Calculated properties

Q: What does HISS give for Ni replacing Si in 3C-SiC (F-43m) (net magnetization 0 μB (q = +2), 1 μB (q = +1)) (remark: this method missed its lab check)?
A: The transition level above valence band (+2/+1) is 0.10 eV and the transition level below conduction band (+2/+1) is 2.66 eV.

Q: What does HISS give for Tc replacing Hf in baddeleyite-type HfO2 (net magnetization 3 μB (q = 0), 2 μB (q = -1)) (remark: this method missed its lab check)?
A: The transition level above valence band (0/-1) is 4.35 eV and the transition level below conduction band (0/-1) is 2.23 eV.

Q: What does DD-r2SCAN give for Y replacing Si in β-Si3N4 (P6_3/m) (lowest-energy configuration for each charge state) (remark: not checked against measurements)?
A: The transition level above valence band (+1/0) is 1.07 eV, the pressure coefficient of the transition level's height above the valence band (+1/0) is 57 meV/GPa and the pressure coefficient of the transition level's depth below the conduction band (+1/0) is -43 meV/GPa.

Q: What does HSE06 give for Se replacing O in rutile (TiO2) (remark: an unsure finite-size correction; the host's gap is unsure)?
A: The transition level above valence band (+6/+4) is 2.28 eV and the transition level below conduction band (+6/+4) is 1.13 eV.

Task: estimate the r2SCAN+rVV10 result for Hf_Mo–V_S complex in free-standing monolayer 2H-MoS2 (remark: such values missed their lab check).
Answer: transition level above valence band (-1/-2) 1.71 eV, transition level below conduction band (-1/-2) 0.06 eV and transition level relative to the vacuum level (-1/-2) -4.45 eV

Q: What does r2SCAN with HSE06 band edges + a hydrogenic model with r2SCAN's band mass give for interstitial B in cubic SrTiO3 (remark: a lower state may be missing; the host's gap is unsure)?
A: The transition level above valence band (+3/+2) is 3.32 eV, the transition level below conduction band (+3/+2) is 0.01 eV, the transition level above valence band (+2/+1) is 3.33 eV, the transition level below conduction band (+2/+1) is 0.00 eV, the transition level above valence band (+1/0) is 3.33 eV and the transition level below conduction band (+1/0) is 0.00 eV.

Task: estimate the HSE06 result for Re replacing In in InAs (remark: spin-orbit coupling matters here, and is left out; less sure for a partly filled d or f shell; this method missed its lab check).
Answer: transition level above valence band (+1/0) 0.38 eV and transition level below conduction band (+1/0) 0.05 eV

Task: estimate the r2SCAN+rVV10 + spin-orbit coupling result for W on S's site in free-standing monolayer 2H-WS2 (remark: such values missed their lab check).
Answer: transition level above valence band (+1/0) 0.50 eV, transition level below conduction band (+1/0) 1.22 eV, transition level relative to the vacuum level (+1/0) -5.23 eV, transition level above valence band (0/-1) 1.56 eV, transition level below conduction band (0/-1) 0.15 eV and transition level relative to the vacuum level (0/-1) -4.16 eV

Task: estimate the dielectric-dependent range-separated hybrid r2SCAN result for the W monovacancy in 4% biaxially tensile-strained freestanding single-layer 2H-WSe2 (remark: such values missed their lab check).
Answer: transition level above valence band (-1/-2) 1.98 eV, transition level below conduction band (-1/-2) -0.02 eV and transition level relative to the vacuum level (-1/-2) -3.87 eV

Q: What does HSE06 + a hydrogenic model with r2SCAN's band mass give for Sc replacing Hf in 1T-HfS2 (P-3m1) (remark: less sure for a partly filled d or f shell; not checked against measurements)?
A: The transition level above valence band (0/-1) is 0.03 eV and the transition level below conduction band (0/-1) is 1.80 eV.

Q: What does HSE06 give for N on the Al site in AlN (lowest-energy configuration for each charge state) (remark: not checked against measurements)?
A: The transition level above valence band (+2/+1) is 1.30 eV, the pressure coefficient of the transition level's height above the valence band (+2/+1) is 28 meV/GPa and the pressure coefficient of the transition level's depth below the conduction band (+2/+1) is 15 meV/GPa.

Task: estimate the r2SCAN with HSE06 band edges result for Sb replacing Al in AlAs.
Answer: transition level above valence band (+2/+1) 0.89 eV, transition level below conduction band (+2/+1) 1.20 eV, transition level above valence band (+1/0) 1.41 eV and transition level below conduction band (+1/0) 0.68 eV

Q: What does DD-RSH-CAM give for C replacing Zr in ordered Hf0.5Zr0.5O2 (P-1) (alloy with ordered site occupancies) (remark: the carriers may be the host's own; a charge may not be stable)?
A: The transition level above valence band (+4/+3) is 0.95 eV and the transition level below conduction band (+4/+3) is 5.57 eV.

Q: What does r2SCAN give for Pd replacing Ga in GaN (lowest-energy configuration for each charge state) (remark: not checked against measurements)?
A: The transition level above valence band (+1/0) is 0.26 eV, the pressure coefficient of the transition level's height above the valence band (+1/0) is 2 meV/GPa and the pressure coefficient of the transition level's depth below the conduction band (+1/0) is 34 meV/GPa.

Q: What does HSE06 give for substitutional Al on the B site next to V_N in suspended monolayer h-BN (remark: such values missed their lab check)?
A: The transition level above valence band (+1/0) is 1.71 eV, the transition level relative to the vacuum level (+1/0) is -4.86 eV, the transition level above valence band (0/-1) is 4.36 eV and the transition level relative to the vacuum level (0/-1) is -2.21 eV.

Q: What does DD-RSH-CAM give for Ag replacing Al in ordered In0.25Al0.75P (P-43m) (alloy with ordered site occupancies) (remark: less sure for a partly filled d or f shell)?
A: The transition level above valence band (+1/0) is 0.23 eV, the transition level below conduction band (+1/0) is 2.32 eV, the transition level above valence band (0/-1) is 0.87 eV, the transition level below conduction band (0/-1) is 1.68 eV, the transition level above valence band (-1/-2) is 1.29 eV and the transition level below conduction band (-1/-2) is 1.26 eV.

Q: What does rev-vdW-DF2 give for substitutional Si on the Se site in freestanding 2H-MoSe2 monolayer (remark: such values missed their lab check)?
A: The transition level above valence band (0/-1) is 0.96 eV, the transition level below conduction band (0/-1) is 0.53 eV and the transition level relative to the vacuum level (0/-1) is -4.57 eV.

Task: estimate the rev-vdW-DF2 result for free-standing InSe monolayer with P at the Se site (remark: such values missed their lab check).
Answer: transition level above valence band (+1/0) 0.26 eV, transition level below conduction band (+1/0) 1.20 eV, transition level relative to the vacuum level (+1/0) -5.90 eV, transition level above valence band (0/-1) 0.80 eV, transition level below conduction band (0/-1) 0.66 eV and transition level relative to the vacuum level (0/-1) -5.36 eV

Task: estimate the G0W0 from r2SCAN + r2SCAN relaxation energies result for interstitial P in ZnSe (remark: a lower state may be missing; a charge may not be stable; the host's gap may be too narrow; not converged with the cell's size; not checked against measurements).
Answer: transition level above valence band (+2/+1) 0.42 eV

Q: What does DD-RSH-CAM give for Au replacing Ga in alpha-Ga2O3 (remark: spin-orbit coupling matters here, and is left out; less sure for a partly filled d or f shell; the host's gap may be too wide)?
A: The transition level above valence band (+2/+1) is 2.50 eV, the transition level below conduction band (+2/+1) is 3.40 eV, the transition level above valence band (+1/0) is 2.87 eV, the transition level below conduction band (+1/0) is 3.04 eV, the transition level above valence band (0/-1) is 3.91 eV and the transition level below conduction band (0/-1) is 1.99 eV.

Q: What does HSE06 on r2SCAN geometries give for an extra Cu atom in amorphous Ge2As3Se5 (mean over cells' lowest sites) (remark: not checked against measurements; a learned potential made the glass; the guest binds to a flaw of the glass in some cells; charge or spin leaves the guest in some cells; inside a band)?
A: The transition level above valence band (+2/+1) is -0.05 eV.

Q: What does DD-RSH-CAM + a hydrogenic model with r2SCAN's band mass give for Sb replacing Zn in ZnInGaO4 (R3m) (remark: the host's gap may be too wide)?
A: The transition level above valence band (+1/0) is 4.44 eV and the transition level below conduction band (+1/0) is 0.03 eV.

Q: What does DD-r2SCAN give for interstitial F paired with F replacing O in baddeleyite (ZrO2) (lowest-energy configuration for each charge state) (remark: not checked against measurements)?
A: The transition level above valence band (0/-1) is 5.58 eV, the pressure coefficient of the transition level's height above the valence band (0/-1) is 17 meV/GPa and the pressure coefficient of the transition level's depth below the conduction band (0/-1) is -15 meV/GPa.

Task: estimate the HSE06 result for Mn replacing Si in zinc-blende Si0.5Ge0.5 (chemically ordered alloy, total spin moment of 3 μ_B in the 0 charge state and 4 μ_B in the -1 charge state) (remark: may be a broken-symmetry spin state).
Answer: transition level above valence band (0/-1) 0.38 eV and transition level below conduction band (0/-1) 0.71 eV

Task: estimate the DD-r2SCAN result for interstitial Au in Si (net magnetization 0 μB (q = +1), 1 μB (q = 0)) (remark: one charge is never the lowest (negative U)).
Answer: transition level above valence band (+1/0) 0.95 eV and transition level below conduction band (+1/0) 0.20 eV

Q: What does r2SCAN+rVV10 give for isolated Se adatom on an unsupported 1T-PtSe2 monolayer (remark: depends on the cell's size; the carrier is lower when delocalised; such values missed their lab check)?
A: The transition level above valence band (+1/0) is -0.46 eV, the transition level below conduction band (+1/0) is 2.04 eV and the transition level relative to the vacuum level (+1/0) is -6.42 eV.

Q: What does PBEsol on r2SCAN geometries give for copper interstitial in amorphous HfAl2O5 (mean of per-cell minimum-energy sites) (remark: not checked against measurements; a learned potential made the glass; a charge between them is left out, as it didn't stay on the guest)?
A: The transition level above valence band (+1/-1) is 3.16 eV.

Q: What does r2SCAN give for interstitial H paired with interstitial F in α-quartz SiO2 (P3_221) (net magnetization 1 μB (q = -1), 0 μB (q = -2)) (remark: one charge is never the lowest (negative U); the pair isn't bound at some charges; this method missed its lab check)?
A: The transition level above valence band (-1/-2) is 4.44 eV and the transition level below conduction band (-1/-2) is 2.17 eV.

Task: estimate the G0W0 from r2SCAN + r2SCAN relaxation energies result for interstitial Ta in Pb2ZrTiO6 (R3m) (remark: a lower state may be missing; the guest may have taken a host atom's site; spin-orbit coupling matters here, and is left out; less sure for a partly filled d or f shell; an unsure finite-size correction; the host's gap is unsure; not converged with the cell's size; not checked against measurements).
Answer: transition level above valence band (+5/+4) 2.69 eV